* Al (Fm-3m, No. 225), Ta(Al): r2SCAN + defect scattering theory specific residual resistivity (dilute limit) 7.50 μΩ cm per at.%
* clean Rh(111) surface, surface Rh atom (bonded to H and 9 Rh, and to Si of the adsorbate; 0.1 Å above the adsorbate-free surface's top heavy atom; one of 3 alike) beside the adsorbed product of the step SiH3* → SiH2* + H* (earlier: SiH4 dissociates at its bond to H), adsorption density 1.01 nm⁻²: r2SCAN ΔSCF on r2SCAN+rVV10 geometries (remark: its lab check passed, but had no case like this; two H had left the Si atom beforehand, which the equation doesn't show; the product may have lower forms) binding energy of the Rh 3d5/2 photoemission line (zero at the Fermi level, calibrated using one measured line) 306.99 eV, Rh 3d5/2 BE shift from the substrate signal -0.23 eV, initial-state contribution to the substrate-referenced rhodium 3d5/2 binding-energy shift -0.45 eV, Rh 3d5/2 final-state shift vs. the substrate line 0.22 eV
* zinc blende AlN doped with Zr on 12.5% of cation sites, charge-compensated by cation vacancies on 4.17% of cation sites, unstressed, disorder represented by a single Al40Zr6N48 quasirandom cell: HSE06 on r2SCAN+rVV10 geometries (remark: this method missed its lab check) theoretical E_gap (counting any defect levels) 2.75 eV
* Zr2Al2O7 in non-crystalline form, reaction Zr-O + H2O → Zr-OH + H-O of one molecule with one Zr-O bond, bond selected as typical, Zr–O distance 2.06 Å, first shell of 8 O for the attacked Zr and 3 Zr for the leaving O, Zr–O–Zr angles involving the bond 111°, 121°: rev-vdW-DF2 on r2SCAN+rVV10 geometries (remark: barely checked against measurements; a learned potential made the glass; other bonds change too; probably about 0.2 eV too low, to judge by coupled cluster on molecules; the search is unsure in glasses with a metal; the highest of 2 saddles; the attacked bond doesn't fully break; a higher saddle may lie on the way) relative TS energy ΔETS (w.r.t. the gas-phase reactant and guest-free glass) 2.02 eV
* zinc-blende SiGe, Se(Si), alloy with ordered site occupancy, spin-only moment 1 μ_B at charge state +1, 0 μ_B at charge state 0: r2SCAN (remark: this method missed its lab check) (+/0) charge transition level above the VBM 0.51 eV, (+/0) charge transition level below the CBM 0.26 eV
* amorphous InGaZnO4, O atom (neighbours Zn at 1.96 Å (which has 4 O), Ga at 2.07 Å (5 O), In at 2.28 Å (6 O), In at 2.31 Å (5 O); 2.84 Å from the defect) at an O vacancy holding two H (charge +1; as one H on metal and a hydroxyl; the missing O was bonded to 1 In and 2 Ga; nearest metals Ga at 2.0 Å, Ga at 2.2 Å, In at 2.3 Å, Zn at 2.9 Å and Zn at 3.0 Å): r2SCAN (remark: a learned potential made the glass; it may ionize in a larger cell; this form is never the stable one in HSE06) s-channel spin population in the atom's projector augmented-wave sphere 0.007 electrons, atomic p spin population (PAW sphere) 0.036 electrons
* two H at a single O vacancy site in amorphous In Ga Zn oxide with In, Ga and Zn in the atomic ratio 1:3:2, site mean, EF set to the CBM, μ values = ½E(O2) and ½E(H2): DD-PBE0 (remark: a learned potential made the glass; not checked against measurements) energy of formation for charge state +2 4.44 eV, energy of formation for charge state 0 4.10 eV
* WSi2, step along [1-11] on the (110) surface, C11b structure, unreconstructed, one layer high, from the vicinal (2 1 -1) surface with terraces 5.9 Å wide, lowest-energy edge termination in PBEsol at midway chemical potentials, whose least coordinated atom is Si with 5 neighbours, stoichiometric, for the Si atom with 5 neighbours within 3.13 Å: PBEsol z − z_bulk (z along the outward normal of the vicinal surface) -0.06 Å, average relative bond-length change Δd/d_bulk -2.2 %
* HfZrO4 (Pc, No. 7), Fe(Hf), polar orthorhombic phase, Hf and Zr in alternate (001) planes, charge +2, spin 2, about C1 symmetry, nucleus: Zr with 7 O at 2.01 to 2.35 Å, 3.28 Å from the atom with the most spin: DD-PBE0 on HSE06 geometries (remark: not checked against measurements; a lower, rearranged state exists; the ground state is unsure) ⁹¹Zr quadrupole coupling constant CQ 32.8 MHz
* one cobalt atom on an unsupported, defect-free monolayer of 1H-WSe2, at the site where it adsorbs: r2SCAN+rVV10 net atomic charge of Co from Bader analysis 0.34 e, local magnetic moment on the Co atom from Hirshfeld partitioning 1.19 μB, total spin moment M_tot 1 μB, minimum Co–Se distance 2.21 Å, minimum Co–W distance 2.58 Å
* gas-phase reaction Cr(CO)4 → Cr(CO)3 + CO: ωB97M(2)//PBE0-D3(BJ) (remark: this method missed its lab check; far from the other functionals; a ground state's spin is unsure) bond dissociation energy at 298 K (as an enthalpy) 256.7 kJ/mol
* clean (100) surface of TiN, bis(ethylcyclopentadienyl)ruthenium adsorbed on a full inhibitor layer of methanethiol (bound by MeSH → CH3S* + ½ H2; 6.2 per nm²), less one molecule per cell,, A = 1.78 nm² per cell: optB88-vdW//r2SCAN+rVV10 (remark: not checked against measurements) non-dissociative adsorption energy (negative if bound) -0.84 eV
* amorphous Si3N4 with NH2 and NH surface densities of 4.3 and 4.3 nm⁻², etch step (*N)2SiF2 + H2O(g) → (*N)SiF2(OH) + *NH (H2O breaking the Si-N back bond; once the site has reacted with 1 HF), site: Si, initial bonds: F 1.59 Å, F 1.60 Å, N 1.72 Å, N 1.73 Å, bond broken: 1.72 Å, cell area: 1.16 nm²: r2SCAN+rVV10 (remark: not checked against measurements; its edge-sharing tetrahedra may be unusually reactive; one patch of a glass that a learned potential made; one site of one small amorphous model; the surface is metastable, as it has a lower form) energy of the product state with respect to the non-interacting reactants -0.48 eV
* Si2H6(ads) → SiH3SiH2(ads) + H(ads) on C54 TiSi2(111) (Si termination, CH3CH(CH3)O precoverage 4.4 nm⁻²), in-plane cell area 1.36 nm²: harmonic transition-state theory on RPBE//rev-vdW-DF2 (remark: the surface itself rearranges; the layer rearranges into a higher form than its reference, and a lower one may exist; an adsorbed state may be short-lived; the layer has a lower arrangement that the search missed; counts from the reactant's rearranged layer; the top may be too high, as its layer is in a higher form than the reactant's; the search may have missed a lower arrangement of the layer; the barrier may be far too high, as the top wasn't joined to the reactant; no saddle, as the path falls straight to the products; further bonds break past the saddle) log10(k_rev/s⁻¹) at 300 °C, per site at unit coverages 10.0
* F⁻-induced Y–O bond scission in the Y2O3 model cluster Y(OH)2(H2O)-OY(OH)2(H2O) in water, 3 additional explicit waters, etchant concentration 1 mol/L, via initial coordination of the entering group to the metal: ωB97M-V/SMD//B3LYP-D4 (remark: this method missed its lab check; the metal has fewer neighbors than in many solids, so may react far more easily than its film; the metal may hold too few waters; ωB97M-V's barriers on metals are below measured ones; forms with a further bridge, which can be much lower, were left out) activation free energy at 25 °C (largest rise from the reactants or any earlier minimum) 69.5 kJ/mol, log10 of the pseudo-first-order Eyring rate constant per bond in s⁻¹ at 25 °C and 1 mol/L etchant 0.6
* H atom transfer from adsorbed SiH2CH3 to the Si-terminated CoSi2(111) surface, leaving SiHCH3*: optB88-vdW//rev-vdW-DF2 (remark: not checked against measurements) reaction energy with each species adsorbed separately -0.29 eV